Computed values

r²SCAN+rVV10 predicts that tetragonal Sc₅Bi₄Te in I4/m has a mean atomic volume of 26.4 Å3/atom.